Calculated properties

Task: estimate the LAK on r²SCAN geometries result for Te-doped Ge (Fd-3m, 8.1×10²⁰ cm⁻³, 1.85 at.% substitutional Te) (periodic arrangement of neutral dopant atoms, undoped bulk r2SCAN cell dimensions, without spin-orbit coupling, E_CBM evaluated at L) (remark: not checked against measurements).
Answer: penetration of the Fermi level into the rigid conduction band of the undoped host filled with as many electrons 0.518 eV and Fermi-level DOS of the undoped crystal in the rigid-band approximation (RBA) at the same electron density n 8.5e+21 per eV per cm³

Task: estimate the r²SCAN+rVV10 result for the reaction HfCl4 → HfCl3* + Cl* at a full inhibitor layer of acetic acid (bound by AcOH → C2H3O2* + ½ H2; 7.6 per nm²), less one molecule per cell, on Ru (0001), bare (1.57 nm² of surface per supercell) (remark: the inhibitors move aside, over an unknown barrier).
Answer: QTAIM charge of the reacting Ru atom at the transition state 0.05 e, QTAIM charge of the reacting Hf atom at the transition state 2.55 e and QTAIM charge of the reacting Cl atom at the transition state -0.53 e

Q: What does r²SCAN+rVV10 give for the reaction H2(g) + Cl* → H* + HCl(g) (exchange with a surface group; the two bonds swap partners) at a surface Si atom on Si(001)-(2×1)-Cl surface with the in-plane lattice strained +3.0% from its unstrained value (slab model with a 2.51 nm² lateral cell)?
A: The ZPE(TS) − ZPE(adsorbed state) is 0.05 eV, the ZPE correction to the transition state energy, referenced to the separated reactants is 0.08 eV, the zero-point energy correction to the adsorption energy before reaction is 0.03 eV and the zero-point correction to ΔE_rxn, from the separated reactants to the separated products is 0.08 eV.

Q: What does rev-vdW-DF2 give for the band of the bend of OH bonded to Si (2 modes per cell) at the reacting site after the step O-H* + Si(nPr)(OMe)3 → O-Si(nPr)(OMe)2* + MeOH on amorphous SiO2 surface carrying 4.1 × 10¹⁴ OH/cm² (computational cell 1.5 nm² in area) (remark: such values missed their lab check in r2SCAN+rVV10; one small patch, and a learned potential made the glass; the product may have lower forms)?
A: The harmonic freq. (intensity-weighted avg.) is 1031 cm^-1.

Task: estimate the HSE06 on r²SCAN geometries result for a Ga atom (bonded to 4 O; 2.44 Å from the defect) at an O vacancy holding two H (charge 0; as two H on metals; the missing O was bonded to 3 Ga; nearest metals Ga at 1.6 Å, Ga at 2.1 Å, Ga at 2.8 Å, Ga at 2.9 Å and Zn at 3.3 Å) in a-InGaZnO4 cooled at a rate of 3 × 10¹² K/s (remark: such values missed their lab check; a learned potential made the glass; includes a lasting rearrangement of the glass).
Answer: ⁷¹Ga NMR quadrupolar coupling parameter C_Q 24.3 MHz

Task: estimate the scalar-relativistic r²SCAN result for an isolated pair of neutral Si and Pb atoms (lowest electronic state found, relative to the separate atoms) (remark: not checked against measurements).
Answer: potential energy of interaction with the atoms 0.6 Å apart 956.5 eV, potential energy of interaction with the atoms 0.7 Å apart 578.3 eV, potential energy of interaction with the atoms 0.8 Å apart 355.5 eV and potential energy of interaction with the atoms 0.9 Å apart 219.8 eV

Task: estimate the RPBE//rev-vdW-DF2 result for the reaction Ti(N(CH3)2)2* → Ti(CH3NCH2)(N(CH3)2)* + H* on Si/Ti-terminated C54-TiSi2(131) (axes a < b < c).
Answer: energy barrier for the surface reaction from the adsorbed initial state 0.66 eV

Task: estimate the r²SCAN ΔSCF on r²SCAN+rVV10 geometries result for a C atom (bonded to 2 H and 2 C; one of 2 alike) of intact adsorbed BuOH on hydroxylated m-HfO2(-111) slab with 2.3 singly coordinated and 2.3 bridge-bonded OH groups per nm² of surface (at a coverage of 0.76/nm²) (remark: not checked against measurements).
Answer: core-level C 1s binding-energy shift (relative to C bonded to 2 H and 2 C in gaseous BuOH, 1.51 and 1.52 Å from its heavy neighbours) 0.00 eV, initial-state part of the C 1s shift (relative to C bonded to 2 H and 2 C in gaseous BuOH, 1.51 and 1.52 Å from its heavy neighbours) 1.08 eV and final-state (screening) part of the C 1s shift (relative to C bonded to 2 H and 2 C in gaseous BuOH, 1.51 and 1.52 Å from its heavy neighbours) -1.08 eV

Task: estimate the r²SCAN+rVV10 result for a tetragonal KNbO3(001) thin film (space group P4mm) with iridium (001) top and bottom electrodes shorted together (17 cation planes thick, ending in KO, fcc Ir strained to fit the film, abrupt single-domain model, at the interface that the polarization points away from) (remark: not checked against measurements).
Answer: areal density of contacts between oxygen in the film and iridium in the electrode 6.3 per nm², shortest O(film)–Ir(electrode) distance 1.99 Å, interatomic distance averaged over O(film)···Ir(electrode) contacts 1.99 Å, areal density of contacts between potassium in the film and iridium in the electrode 31.7 per nm², shortest K(film)–Ir(electrode) distance 2.72 Å and interatomic distance averaged over K(film)···Ir(electrode) contacts 3.52 Å

Q: What does r²SCAN with half a core hole give for an O atom (neighbours In at 2.04 Å (which has 6 O), In at 2.06 Å (5 O), In at 2.07 Å (3 O); 3.63 Å from the defect) at an O vacancy (charge 0; the missing O was bonded to 4 In; nearest metals In at 1.8 Å, In at 2.2 Å, In at 2.3 Å, In at 2.4 Å and Ga at 3.6 Å) in a-In-Ga-O (cation ratio In:Ga = 3:1) (remark: such values missed their lab check; a learned potential made the glass)?
A: The defect-induced shift of the same atom's O K-edge onset is 0.12 eV and the shift of the intensity-weighted mean energy of the O K-edge absorption vs. the same atom with the defect absent is -0.04 eV.

Task: estimate the optB88-vdW//rev-vdW-DF2 result for decomposition of adsorbed CCCC to adsorbed CCC and adsorbed atomic carbon on the Mo(321) surface (remark: the same calculation in rev-vdW-DF2 missed its lab check; the saddle has no imaginary mode on a rigid slab).
Answer: energy barrier for the surface reaction from the adsorbed initial state 0.94 eV

Task: estimate the r²SCAN on r²SCAN+rVV10 geometries result for the reaction Si-N + HCl → Si-Cl + H-N of one molecule with one Si-N bond in Si3N4 with an amorphous structure (bond selected as typical, Si–N distance 1.8 Å, first shell of 4 N for the attacked Si and 3 Si for the leaving N, Si–N–Si angles involving the bond 100°, 135°) (remark: the same calculation in r2SCAN+rVV10 missed its lab check on reaction energies; a learned potential made the glass; other bonds change too; the molecule splits at another bond first).
Answer: energy change on reaction, starting from the free gas and the gas-free glass (negative when favoured) 1.58 eV

Task: estimate the HSE06 on r²SCAN geometries result for Sb dissolved interstitially in a-SiCN:H with 39% H (in charge state +3, EF = (E_VBM + E_CBM)/2, averaged over the most favourable site per cell) (remark: not checked against measurements; the glass is a bond-switching model; the glass settled further in some cells).
Answer: E_sol (ref. free Sb atom) 4.38 eV

Task: estimate the r²SCAN+rVV10//rev-vdW-DF2 result for scission of surface-bound CH2NH2 into surface-bound CH2 and NH2 on Rh(111) (remark: the same calculation in rev-vdW-DF2 missed its lab check; the slab's lower magnetic state isn't used).
Answer: energy barrier for the surface reaction from the adsorbed initial state 1.53 eV

Q: What does GGA-PBEsol give for Y3Ir in Pnma (at the r2SCAN equilibrium geometry, lattice constants ordered c < a < b)?
A: The Sharvin conductance per unit area through the (111) plane is 0.227 ×10¹⁵ S/m².

Q: What does binary-encounter-Bethe (BEB) theory on Hartree-Fock orbitals with an ωB97M-V threshold give for gaseous Ir(acac)(C4H6) (name: (acetylacetonato)(butadiene)iridium) (remark: not checked against measurements; Hartree-Fock's electronic state may differ from DFT's)?
A: The electron-impact total ionization cross section (TICS) at 8 eV is 0.187 Å², the electron-impact total ionization cross section (TICS) at 10 eV is 0.859 Å², the electron-impact total ionization cross section (TICS) at 12 eV is 2.35 Å², the electron-impact total ionization cross section (TICS) at 15 eV is 4.97 Å², the electron-impact total ionization cross section (TICS) at 20 eV is 10.8 Å² and the electron-impact total ionization cross section (TICS) at 30 eV is 19.9 Å².